Calculated properties

| compound | symmetry | case | method | remark | result |
|---|---|---|---|---|---|
| a-SiO2 functionalized with OH at 4.1 groups/nm² | - | F atom (in a molecule with no bond to the surface; bonded to C; F-C 1.31 Å; one of 4 alike) of intact adsorbed hexafluorobutadiene, adsorbed at an areal density of 0.69/nm² | PBEsol ΔSCF on r2SCAN+rVV10 geometries | not checked against measurements; one small patch, and a learned potential made the glass; the surface is metastable, as it has a lower form | F 1s binding energy shift vs. C-bonded F in gaseous C4F6 (F–C bond length 1.31 Å) -0.88 eV |
| a-HfO2 functionalized with OH at 6.7 groups/nm² | - | F atom (bonded to Hf, and to Hf of the surface; one of 3 alike) of intact adsorbed HfF4, adsorbed at an areal density of 0.84/nm² | HSE06 ΔSCF on r2SCAN+rVV10 geometries | not checked against measurements; one small patch, and a learned potential made the glass | F 1s core-level shift (CLS) from the line of F bound to Hf in gas-phase HfF4 -3.30 eV |
| Mo(110), with half a layer of O in threefold hollows (2×1) | - | F atom (in F3Si; bonded to Si; one of 3 alike) of reacted SiF4 (split into F3Si (on O) and F (on Mo)), coverage 0.89 per nm² | RPBE ΔSCF on r2SCAN+rVV10 geometries | not checked against measurements; other products may be lower | F 1s binding energy plus the adsorbate-free surface's work function minus the 1s binding energy of F bonded to Si in gaseous SiF4 -2.27 eV |
| OH- and NH-covered beta-phase Si3N4(0001) (6.0 and 6.0 per nm², respectively) | - | F atom (bonded to N of the surface; accepting an H bond from O) of reacted F2 (split into HF (with H from the slab, with no bond to the surface) and F (on N)), adsorbed at an areal density of 0.67/nm² | r2SCAN ΔSCF on r2SCAN+rVV10 geometries | not checked against measurements; the surface is metastable, as it has a lower form; other products may be lower; less sure, as electrons probably drifted into a level that the hole pulls down | F 1s CLS vs. F-bonded F in gas-phase F2 -4.93 eV; core-hole screening component of the F 1s XPS shift relative to F-bonded F in gaseous F2 -3.60 eV |
| Ru(0001), with a quarter layer of O in hcp hollows (2×2) | - | F atom (bonded to Hf; one of 2 alike) of intact adsorbed HfF4, coverage 0.99 per nm² | RPBE ΔSCF on r2SCAN+rVV10 geometries | not checked against measurements | F 1s binding energy plus the adsorbate-free surface's work function minus the 1s binding energy of F bonded to Hf in gaseous HfF4 -3.16 eV |
| bare, unpassivated NiSi(010) (space group No. 62, Pnma setting, b shortest) | - | F atom (in F5W; bonded to W; F-W 1.91 Å; one of 3 alike) of reacted WF6 (split into F5W (on Si) and F (on Si)), adsorbed at an areal density of 0.89/nm² | PBEsol ΔSCF on r2SCAN+rVV10 geometries | not checked against measurements; the thin slab distorts; the surface is metastable, as it has a lower form; other products may be lower | F 1s binding energy plus the adsorbate-free surface's work function minus the 1s binding energy of F bonded to W in gaseous WF6 -4.20 eV |
| hydroxylated α-Al2O3 (0001) facet with bridge-bonded OH at a surface concentration of 15.3/nm² | - | F atom (in F5W; bonded to W) of the adsorbed product of the step O-H* + WF6 → O-WF5* + HF, adsorbed at an areal density of 0.73/nm² | HSE06 ΔSCF on r2SCAN+rVV10 geometries | not checked against measurements; the product may have lower forms; less sure, as electrons probably drifted into a level that the hole pulls down | F 1s core-level shift (CLS) from the line of F bound to W in gas-phase WF6 -4.49 eV |
| diamond cubic Si | Fd-3m | B on Si's site next to interstitial F, charge 0, atom: F with 2 Si at 1.74 to 1.77 Å, part of the defect | HSE06 ΔSCF on r2SCAN geometries | such values missed their lab check, which had only other elements; one k-point can split like atoms by about 0.3 eV | F 1s binding energy minus that of interstitial fluorine in charge state +1 -0.42 eV |
| p(2×2)-O/Ir(111) (0.25 ML, fcc hollow) | - | F atom (bonded to Si; one of 2 alike) of intact adsorbed SiF2, adsorbed at an areal density of 0.98/nm² | RPBE ΔSCF on r2SCAN+rVV10 geometries | not checked against measurements; a bond of the surface opens | F 1s binding energy plus the adsorbate-free surface's work function minus the 1s binding energy of F bonded to Si in gaseous SiF2 -2.79 eV |
| bare AlN (10-10) substrate | - | F atom (in F3Si; bonded to Si; one of 2 alike) of reacted SiF4 (split into F3Si (on Al and N) and F (on Al)), adsorbed at an areal density of 1.08/nm² | PBEsol ΔSCF on r2SCAN+rVV10 geometries | not checked against measurements; other products may be lower | F 1s core-level shift (CLS) from the line of F bound to Si in gas-phase SiF4 -2.47 eV |
| bixbyite indium sesquioxide | Ia-3 | (C(O)–F(O)) defect complex, charge -1, atom: F with 4 In at 2.20 to 2.66 Å and 2 O at 2.62 to 2.73 Å, part of the defect | PBEsol ΔSCF on r2SCAN geometries | such values missed their lab check, which had only other elements | F 1s XPS chemical shift vs. F on the O site (q = +1) -1.12 eV |
| molybdenite (molybdenum(IV) sulfide) | P63/mmc | (C(S)–F(S)) defect complex, 2H polytype, at the measured lattice, charge -1, atom: F with 3 Mo at 2.23 to 2.79 Å, 1 C at 2.51 Å and 2 S at 2.87 Å, part of the defect | r2SCAN ΔSCF | such values missed their lab check, which had only other elements | F 1s XPS chemical shift vs. F on the S site (q = -1) -0.27 eV; initial-state contribution to the F 1s core-level shift relative to substitutional F on the S site in charge state -1 -0.25 eV; core-hole screening contribution to the F 1s binding-energy shift with respect to substitutional F_S with charge -1 -0.02 eV |